Calculated properties

compound, symmetry, method, result, lab value
Al2S3, Cmc21, hybrid DFT (HSE06), computed VBM–CBM gap 4.56 eV, Al2S3 (P61): band gap 4.1 eV
trigonal Sb2As(10-10) slab, P-3m1, r²SCAN+rVV10, E_surf 0.35 J m-2, -